Computed values

pristine molybdenum (110) substrate, C atom (bonded to 2 H, C and Si) of intact adsorbed Si(nPr)(OMe)3, coverage 0.65 per nm² / r2SCAN ΔSCF on r2SCAN+rVV10 geometries (remark: not checked against measurements; at best metastable, as a reacted form is lower) / initial-state part of the C 1s shift (relative to C bonded to 2 H, C and Si in gaseous Si(nPr)(OMe)3, after adding the adsorbate-free surface's work function): 2.32 eV
decomposition of surface-bound Si₂H₆ to surface-bound SiH₃SiH₂ and H on Ru(0001) with 5.9 coadsorbed Cl atoms per nm², 1.02 nm² cell / optB88-vdW//rev-vdW-DF2 (remark: not checked against measurements; an adsorbate has partly split; it may split as it lands) / surface reaction energy ΔE, each adsorbate in its own cell: -0.44 eV
protonolysis reaction Al(CH₃)₂Cl(g) + CH₃CH₂OH(g) → Al(CH₃CH₂O)(CH₃)₂(g) + HCl(g) / collision-limit rate theory on PBE0-D3(BJ)//ωB97X-D3(BJ) (remark: the same calculation in ωB97M-V missed its lab check on rates; no saddle was found, and the real rate may be far lower) / base-10 logarithm of an upper limit to the limiting high-pressure rate constant k∞ in cm³ molecule⁻¹ s⁻¹ at 100 °C: -14.9 / base-10 logarithm of an upper limit to the limiting high-pressure rate constant k∞ in cm³ molecule⁻¹ s⁻¹ at 200 °C: -13.9 / base-10 logarithm of an upper limit to the limiting high-pressure rate constant k∞ in cm³ molecule⁻¹ s⁻¹ at 300 °C: -13.3 / base-10 logarithm of an upper limit to the limiting high-pressure rate constant k∞ in cm³ molecule⁻¹ s⁻¹ at 400 °C: -12.9
polar Pca2₁ phase of ZrO₂ with 6.25 cat.% Eu and compensating vacancies on 1.56% of O sites, stress-free, one quasi-random Zr30Eu2O63 cell / r2SCAN+rVV10 / crystal volume per cation-sublattice site: 34.43 Å^3 / mean polar displacement of the anions from their fluorite sites: 0.258 Å
dried amorphous SiO2, with strained, exposed Si and 1.4 free OH per nm², Cl atom (in Cl5Ta; bonded to Ta; Cl-Ta 2.32 Å; one of 3 alike) of reacted TaCl5 (inserted into a surface Si-O bond), coverage 0.69 per nm² / r2SCAN ΔSCF on r2SCAN+rVV10 geometries (remark: not checked against measurements; one small patch, and a learned potential made the glass; the surface is metastable, as it has a lower form; other products may be lower) / Cl 2p3/2 core-electron binding-energy shift relative to molecular TaCl₅ in the gas phase, Cl bound to Ta, mean over 5 atoms: -1.52 eV / initial-state term of the Cl 2p3/2 core-level binding-energy shift relative to Cl with an Ta neighbour in gaseous TaCl₅, averaged over 5 such atoms: -0.81 eV / final-state part of the Cl 2p3/2 XPS binding-energy shift relative to Cl bonded to Ta in isolated TaCl₅, mean over 5 such atoms: -0.71 eV
monolayer WSe₂ capped with amorphous HfO₂, O atom (bonded to 3 Hf at 1.98 to 2.24 Å; 2.0 Å from the defect's centre; 1.4 Å into the amorphous HfO2 from the interface) at an O vacancy (charge +2; 1.5 Å into the amorphous HfO2 from the interface) in a stack / HSE06 ΔSCF on HSE06+D3(BJ) geometries (remark: atoms' shifts narrowly missed their lab check; one small model of the interface; includes a wider rearrangement of the stack) / O 1s core-level shift relative to the same atom in the defect-free structure: 1.61 eV
free-standing SnO₂(001) (α-PbO₂-type parent phase, Pbcn, No. 60, thickness of 4 cation layers), indexed on a 4.7 × 5.7 × 5.2 Å cell, bare / one-shot HSE06 on r2SCAN+rVV10 orbitals and geometries (remark: not checked against measurements; it may have no barrier to the lower form; only metastable; the k-mesh can miss a band edge) / average bulk-based EA of the two surfaces: 6.15 eV
ordered Hf₀.₅Zr₀.₅O₂ (No. 7), complex formed by W replacing Hf and N replacing O, polar orthorhombic phase, Hf and Zr in alternate (001) planes, charge -1, spin 1, on the O site with 2 Hf and 2 Zr at a mean 2.19 Å, about C1 symmetry, nucleus: Hf with 7 O at 2.05 to 2.27 Å, 3.53 Å from the atom with the most spin / DD-PBE0 on HSE06 geometries / spin density integrated over the atom's Voronoi cell: 0.004 electrons